Computed values

## LaRuRhP2 (I-4m2, no. 119)
DFT (r2SCAN) results
volume per atom: 17.9 A^3/atom